Computed values

a search for surface states (r²SCAN+rVV10) run on Cd2P3Cl (C2/c) finished: calculated band gap narrowing due to unoccupied surface states = 0.00 eV, calculated energy by which filled surface states extend into the bandgap = 0.00 eV, calculated part of the energy gap Eg taken up by surface states = 0.00 eV
a search for surface states (r²SCAN) run on Cu4In3AlSe8 (P1) (remark: may differ on a face or cut of like energy) finished: calculated band gap narrowing due to unoccupied surface states = 0.00 eV, calculated energy by which filled surface states extend into the bandgap = 0.00 eV, calculated part of the energy gap Eg taken up by surface states = 0.00 eV
a search for surface states (r²SCAN) run on ZnGa3ON3 (P1) (remark: may differ on a face or cut of like energy) finished: calculated band gap narrowing due to unoccupied surface states = 0.00 eV, calculated energy by which filled surface states extend into the bandgap = 0.24 eV, calculated part of the energy gap Eg taken up by surface states = 0.24 eV
a search for surface states (r²SCAN) run on GaAlAsP (R3m) (remark: may differ on a face or cut of like energy) finished: calculated band gap narrowing due to unoccupied surface states = 0.35 eV, calculated energy by which filled surface states extend into the bandgap = 0.00 eV, calculated part of the energy gap Eg taken up by surface states = 0.35 eV
a search for surface states (r²SCAN) run on SrBi2O6 (P-31m) (remark: may differ on a face or cut of like energy) finished: calculated band gap narrowing due to unoccupied surface states = 0.00 eV, calculated energy by which filled surface states extend into the bandgap = 0.14 eV, calculated part of the energy gap Eg taken up by surface states = 0.14 eV
a search for surface states (r²SCAN+rVV10) run on ZnGeAsP (Cc) (remark: may differ on a face or cut of like energy) finished: calculated band gap narrowing due to unoccupied surface states = 0.71 eV, calculated energy by which filled surface states extend into the bandgap = 0.00 eV, calculated part of the energy gap Eg taken up by surface states = 0.71 eV
a search for surface states (r²SCAN+rVV10) run on B1 strontium monotelluride finished: calculated band gap narrowing due to unoccupied surface states = 0.00 eV, calculated energy by which filled surface states extend into the bandgap = 0.00 eV, calculated part of the energy gap Eg taken up by surface states = 0.00 eV
a search for surface states (r²SCAN) run on BaPb(BO3)2 (R-3) (remark: may differ on a face or cut of like energy) finished: calculated band gap narrowing due to unoccupied surface states = 0.41 eV, calculated energy by which filled surface states extend into the bandgap = 0.37 eV, calculated part of the energy gap Eg taken up by surface states = 0.77 eV
a search for surface states (r²SCAN) run on Cu2CdSiSe4 (Pmn21) finished: calculated band gap narrowing due to unoccupied surface states = 0.00 eV, calculated energy by which filled surface states extend into the bandgap = 0.00 eV, calculated part of the energy gap Eg taken up by surface states = 0.00 eV
a search for surface states (r²SCAN) run on GaAl2P3 (Cc) (remark: may differ on a face or cut of like energy) finished: calculated band gap narrowing due to unoccupied surface states = 0.52 eV, calculated energy by which filled surface states extend into the bandgap = 0.00 eV, calculated part of the energy gap Eg taken up by surface states = 0.52 eV
a search for surface states (r²SCAN) run on β-strontium carbodiimide (R-3m) finished: calculated band gap narrowing due to unoccupied surface states = 0.00 eV, calculated energy by which filled surface states extend into the bandgap = 0.20 eV, calculated part of the energy gap Eg taken up by surface states = 0.20 eV
a search for surface states (r²SCAN) run on PbTi3O7 (P21/m) finished: calculated band gap narrowing due to unoccupied surface states = 0.00 eV, calculated energy by which filled surface states extend into the bandgap = 0.00 eV, calculated part of the energy gap Eg taken up by surface states = 0.00 eV
a search for surface states (r²SCAN) run on CuPtSbS3 (P212121) finished: calculated band gap narrowing due to unoccupied surface states = 0.00 eV, calculated energy by which filled surface states extend into the bandgap = 0.00 eV, calculated part of the energy gap Eg taken up by surface states = 0.00 eV
a search for surface states (r²SCAN+rVV10) run on Tl2Hg3Te4 (C2/c) finished: calculated band gap narrowing due to unoccupied surface states = 0.00 eV, calculated energy by which filled surface states extend into the bandgap = 0.00 eV, calculated part of the energy gap Eg taken up by surface states = 0.00 eV
a search for surface states (r²SCAN) run on MgGa2SiN4 (I-42m) (remark: may differ on a face or cut of like energy) finished: calculated band gap narrowing due to unoccupied surface states = 0.33 eV, calculated energy by which filled surface states extend into the bandgap = 0.45 eV, calculated part of the energy gap Eg taken up by surface states = 0.78 eV
a search for surface states (r²SCAN+rVV10) run on BaLaAgTe3 (Pnma) (remark: may differ on a face or cut of like energy) finished: calculated band gap narrowing due to unoccupied surface states = 0.00 eV, calculated energy by which filled surface states extend into the bandgap = 0.31 eV, calculated part of the energy gap Eg taken up by surface states = 0.31 eV
a search for surface states (r²SCAN) run on Ag2MgSiSe4 (I-42m) finished: calculated band gap narrowing due to unoccupied surface states = 0.00 eV, calculated energy by which filled surface states extend into the bandgap = 0.00 eV, calculated part of the energy gap Eg taken up by surface states = 0.00 eV
a search for surface states (r²SCAN) run on Ag2SiP2 (I-42d) (remark: may differ on a face or cut of like energy) finished: calculated band gap narrowing due to unoccupied surface states = 0.00 eV, calculated energy by which filled surface states extend into the bandgap = 0.00 eV, calculated part of the energy gap Eg taken up by surface states = 0.00 eV
a search for surface states (r²SCAN) run on orthorhombic BeSiN2 (Pna21) (remark: may differ on a face or cut of like energy) finished: calculated band gap narrowing due to unoccupied surface states = 1.18 eV, calculated energy by which filled surface states extend into the bandgap = 0.44 eV, calculated part of the energy gap Eg taken up by surface states = 1.61 eV
a search for surface states (r²SCAN) run on geikielite (magnesium metatitanate) (R-3) (remark: may differ on a face or cut of like energy) finished: calculated band gap narrowing due to unoccupied surface states = 0.00 eV, calculated energy by which filled surface states extend into the bandgap = 0.44 eV, calculated part of the energy gap Eg taken up by surface states = 0.44 eV
a search for surface states (r²SCAN) run on Hg2BeTe3 (Cmc21) finished: calculated band gap narrowing due to unoccupied surface states = 0.00 eV, calculated energy by which filled surface states extend into the bandgap = 0.00 eV, calculated part of the energy gap Eg taken up by surface states = 0.00 eV
a search for surface states (r²SCAN) run on Cu2MgSnTe4 (I-42m) (remark: a narrow gap among heavy atoms, without spin-orbit coupling) finished: calculated band gap narrowing due to unoccupied surface states = 0.00 eV, calculated energy by which filled surface states extend into the bandgap = 0.00 eV, calculated part of the energy gap Eg taken up by surface states = 0.00 eV
a search for surface states (r²SCAN) run on AuScS2 (R-3m) finished: calculated band gap narrowing due to unoccupied surface states = 0.00 eV, calculated energy by which filled surface states extend into the bandgap = 0.00 eV, calculated part of the energy gap Eg taken up by surface states = 0.00 eV
a search for surface states (r²SCAN) run on BaHf4N6 (Cmcm) finished: calculated band gap narrowing due to unoccupied surface states = 0.00 eV, calculated energy by which filled surface states extend into the bandgap = 0.28 eV, calculated part of the energy gap Eg taken up by surface states = 0.28 eV
a search for surface states (r²SCAN) run on RaSrTi2O6 (P4/mmm) (remark: may differ on a face or cut of like energy) finished: calculated band gap narrowing due to unoccupied surface states = 0.02 eV, calculated energy by which filled surface states extend into the bandgap = 0.25 eV, calculated part of the energy gap Eg taken up by surface states = 0.27 eV
a search for surface states (r²SCAN+rVV10) run on Ag2SnTeSe2 (Cmc21) (remark: a narrow gap among heavy atoms, without spin-orbit coupling) finished: calculated band gap narrowing due to unoccupied surface states = 0.00 eV, calculated energy by which filled surface states extend into the bandgap = 0.00 eV, calculated part of the energy gap Eg taken up by surface states = 0.00 eV
a search for surface states (r²SCAN) run on Ag3ZnF6 (P21/c) finished: calculated band gap narrowing due to unoccupied surface states = 0.00 eV, calculated energy by which filled surface states extend into the bandgap = 0.06 eV, calculated part of the energy gap Eg taken up by surface states = 0.06 eV
a search for surface states (r²SCAN+rVV10) run on Ag2CdSiTe4 (I-42m) finished: calculated band gap narrowing due to unoccupied surface states = 0.00 eV, calculated energy by which filled surface states extend into the bandgap = 0.00 eV, calculated part of the energy gap Eg taken up by surface states = 0.00 eV
a search for surface states (r²SCAN) run on Ca2CdP2 (Cmc21) finished: calculated band gap narrowing due to unoccupied surface states = 0.10 eV, calculated energy by which filled surface states extend into the bandgap = 0.00 eV, calculated part of the energy gap Eg taken up by surface states = 0.10 eV
a search for surface states (r²SCAN+rVV10) run on rock-salt PbTe (Fm-3m) finished: calculated band gap narrowing due to unoccupied surface states = 0.00 eV, calculated energy by which filled surface states extend into the bandgap = 0.06 eV, calculated part of the energy gap Eg taken up by surface states = 0.06 eV
a search for surface states (r²SCAN) run on Mg2TaN3 (Cmc21) finished: calculated band gap narrowing due to unoccupied surface states = 0.08 eV, calculated energy by which filled surface states extend into the bandgap = 0.06 eV, calculated part of the energy gap Eg taken up by surface states = 0.14 eV
a search for surface states (r²SCAN+rVV10) run on CuAu-ordered Ga2SbAs (remark: may differ on a face or cut of like energy) finished: calculated band gap narrowing due to unoccupied surface states = 0.00 eV, calculated energy by which filled surface states extend into the bandgap = 0.00 eV, calculated part of the energy gap Eg taken up by surface states = 0.00 eV